When a Zn atom (neighbours O at 1.94 and 2.02 Å; H at 1.58 Å; nearest metal Ga at 2.72 Å; 1.58 Å from the defect) at an O vacancy with one H 2.3 Å away (charge 0; as H on metal; the missing O was bonded to 1 Ga and 2 Zn; the metals nearest to the vacant site are Ga at 1.6 Å, Zn at 2.0 Å, Zn at 2.7 Å, Ga at 3.0 Å and Ga at 3.7 Å) in amorphous InGaZnO4 of low density (5.53 g/cm³) is calculated with HSE06 on r²SCAN geometries (remark: not checked against measurements; a learned potential made the glass; the structure isn't a minimum in HSE06; it may ionize in a larger cell; the isotropic part lacks core polarization; this form is never the stable one in HSE06), the A$_{iso}$(⁶⁷Zn) is -11.8 MHz, the ⁶⁷Zn hyperfine tensor eigenvalue closest to zero is 6.4 MHz, the intermediate-magnitude ⁶⁷Zn A-tensor principal component is -18.1 MHz and the largest-magnitude ⁶⁷Zn A-tensor principal component is -23.6 MHz. We ran binary-encounter-Bethe (BEB) theory on G0W0 levels//ωB97X-D3(BJ) on gaseous MoCl(PMe3) (name: chloro(trimethylphosphine)molybdenum) (remark: not checked against measurements) and found that its electron collisional ionisation rate coefficient in a Maxwellian plasma with kT_e = 2 eV is 1.7e-15 m³/s, its electron collisional ionisation rate coefficient in a Maxwellian plasma with kT_e = 3 eV is 9.8e-15 m³/s, its electron collisional ionisation rate coefficient in a Maxwellian plasma with kT_e = 5 eV is 4.8e-14 m³/s and its electron collisional ionisation rate coefficient in a Maxwellian plasma with kT_e = 10 eV is 2e-13 m³/s. We ran r²SCAN+rVV10 on a free-standing (100) film of 6 cation layers cut from antipolar orthorhombic (Pbca) Hf0.5Zr0.5O2 (indexed on a 10.0 × 5.2 × 5.1 Å cell, Hf and Zr in alternate planes, with 1 NH3 taken up on each face per 27 Å² cell) (remark: not checked against measurements; sensitive to the arrangement of H; the k-mesh can miss a band edge) and found that its ionization energy averaged over both surfaces is 5.44 eV, its mean electron affinity of the two faces is 1.19 eV and its computed bandgap (counting any surface states) is 4.25 eV. We ran r²SCAN+rVV10 on the etch step (*GeH)(*Si)2Si(OH) + HF(g) + HF(g) → (*GeH)(*Si)2SiF + HF(g) + H2O(g) (HF replacing OH, with a second HF as the proton's relay) on Si$_{0.5}$Ge$_{0.5}$(100) surface with OH on the Si atom and H on the Ge atom of every dimer, on alternating sides of the dimer row (reacting Si initially bonded to O (1.66 Å), Si (2.35 Å), Si (2.36 Å) and Ge (2.47 Å), breaking the 1.66 Å bond, cell area 1.22 nm²) (remark: its k-points omit Γ, so the gap may be too wide; one random arrangement of the alloy) and found that its vacuum-aligned HOMO level of the starting slab is -4.73 eV, its energy of the lowest unoccupied state of the initial slab, referenced to vacuum is -3.24 eV and its position of the slab's highest occupied electronic level after the step and loss of any gaseous product (vacuum level set to zero) is -4.99 eV. We ran DD-PBE0 on HSE06 geometries on a Pt$_{Zn}$ center in wurtzite ZnO (charge state -1, total spin 1/2, point group approx. Cs) and found that its N↑ − N↓ summed over all O atoms is 0.30 electrons, its N↑ − N↓ summed over all Pt atoms is 0.60 electrons and its N↑ − N↓ summed over all Zn atoms is 0.09 electrons. When a gallium dangling bond bonded to three N with Mg substituted for the gallium atom, near the interface of Si$_{3}$N$_{4}$ on the polar faces of GaN (0.6 Å into the GaN from its (0001) gallium-face interface with Si$_{3}$N$_{4}$ (interface 1)) is calculated with DFT (r2SCAN) (remark: one site in one model; a metastable level in HSE06; the defect moves or rebonds away from this site; the same calculation in HSE06 missed its lab check), the thermodynamic charge-state transition energy (-1/-2) from the valence band top of GaN is 2.36 eV. We ran DFT (r2SCAN) on an O atom (bonded to 5 In; 3.68 Å from the defect) at an O vacancy (charge +2; the missing O was bonded to 2 In and 2 Ga; nearest metals Ga at 2.0 Å, Ga at 2.1 Å, In at 2.4 Å, In at 2.5 Å and Ga at 3.2 Å) in a-In-Ga-O (cation ratio In:Ga = 1:1) (remark: not checked against measurements; a learned potential made the glass; without the cell's charged background, about 0.2 eV higher per unit of positive charge; with the core hole its sign may differ) and found that its O 1s BE shift (initial state only) vs. mean O BE of the defect-free film is 0.36 eV and its O 1s binding energy shift without final-state effects, relative to the same atom in the absence of the defect is 0.16 eV. We ran r²SCAN on PBEsol geometries on a random distribution of Re on the Al sublattice of Al (#225) (concentration of 2.9 per 100 host sites) and found that its density of states at the Fermi level is 0.36 states/(eV atom). When Si on Al's site next to interstitial H in θ-Al2O3 (C2/m) (charge +1, spin 1/2, on the Al site with 4 O at a mean 1.77 Å, about C1 symmetry) is calculated with PBEsol on HSE06 geometries (remark: this charge is never the stable one), the N↑ − N↓ summed over all Al atoms is 0.06 electrons, the N↑ − N↓ summed over all H atoms is 0.44 electrons, the N↑ − N↓ summed over all O atoms is 0.44 electrons and the N↑ − N↓ summed over all Si atoms is 0.06 electrons. When the surface step CH$_{2}$CHCH(CH$_{2}$)O* + O* → CH$_{2}$CCH(CH$_{2}$)O* + OH* on the (100) face of rhodium is calculated with harmonic transition-state theory on RPBE//rev-vdW-DF2, the log10(k$_{f}$/s⁻¹) at 200 °C, per site at unit coverages is 0.4, the log10(k$_{f}$/s⁻¹) at 300 °C, per site at unit coverages is 2.6, the log10(k$_{f}$/s⁻¹) at 400 °C, per site at unit coverages is 4.1 and the log₁₀(k_−1/s⁻¹), reverse step, per site with θ = 1 for each reacting adsorbate, T = 300 °C is 3.7. We ran DFT (r2SCAN) on an O atom (bonded to 2 In and 2 Ga; to 1 In, 1 Ga and 1 Zn without the defect; 2.94 Å from the defect) at an O vacancy with one H 3.4 Å away (charge -1; as H on metal; the missing O was bonded to 2 In, 1 Ga and 1 Zn; the metals nearest to the vacant site are In at 1.5 Å, In at 1.8 Å, In at 2.6 Å, In at 2.8 Å and Ga at 3.4 Å) in a-In–Ga–Zn–O with cation ratio In:Ga:Zn = 2:3:1 (remark: such values missed their lab check; a learned potential made the glass; metals trap two of the electrons, and in HSE06 such forms are almost never as stable as charge +1) and found that its electric quadrupole coupling constant C_Q of the O-17 nucleus is 3.66 MHz and its EFG tensor asymmetry is 0.27. We ran ωB97M-V with measured sublimation enthalpies and rev-vdW-DF2's formation energy of the solid on Ti(CH$_{3}$)Cl$_{3}$(g) + 2 SiH$_{4}$(g) = TiSi$_{2}$(s) + 2 H$_{2}$(g) + CH$_{4}$(g) + 3 HCl(g) (remark: this method missed its lab check) and found that its 298 K reaction enthalpy is 0.10 eV. When the etch step (*Si)SiF3 + Cl(g) → *Si• + SiClF3(g) (Cl• breaking the last Si-Si back bond; once the site has reacted with 2 F2) on Si(111), with one F on each top Si atom (1.15 nm² cell) is calculated with RPBE//r²SCAN+rVV10 (remark: r2SCAN+rVV10 missed its lab check on barriers; an adsorbed atom starts beneath the surface; semilocal DFT tends to lower or remove radicals' barriers; without the halogen atom's spin-orbit coupling), the E$_{TS}$ − E$_{separated}$ reactants is 0.18 eV. We ran LAK on r²SCAN geometries on an In atom (bonded to 6 O at 2.14 to 2.21 Å) in a-In–Ga–Zn–O with cation ratio In:Ga:Zn = 2:1:2 (defect-free, melt-quenched sample 6) (remark: such values missed their lab check, which had only other elements; a learned potential made the glass) and found that its ¹¹⁵In NQCC (C_Q) is -102 MHz. We ran ωB97M-V/C-PCM//B3LYP-D4 on the aqueous cleavage of the Ge-Si bond of GeH(SiH3)(OH)-SiH3 (a cluster model of SiGe) by water (helped by H3PO4) (3 further explicit waters, etchant at 1 mol/L, direct path with no adduct) (remark: this method missed its lab check; ωB97M-V's barriers for Ge and SiGe are far above those from measured etch rates) and found that its maximum Gibbs energy rise from the reactants or any minimum to a later transition state at 25 °C is 176.0 kJ/mol and its log₁₀(k$_{TST}$/s⁻¹) per bond (25 °C, [etchant] = 1 M) is -18.0. When a surface O atom (bonded to H and 2 Ti; donating an H bond to Br; 1.2 Å below the adsorbate-free surface's top heavy atom) beside reacted HBr (split into Br (on Ti) and H (on O)) on chlorinated rutile TiO2(110), with 2.6 terminal Cl and 2.6 bridging Cl per nm² (at a coverage of 0.87/nm²) is calculated with r²SCAN+rVV10 (remark: other products may be lower), the oxygen–hydrogen bond length is 0.98 Å, the d$_{min}$(O–Ti) is 1.93 Å, the maximum O–Ti bond length is 2.01 Å and the H-bond distance between its own H and the accepting Br atom is 2.36 Å.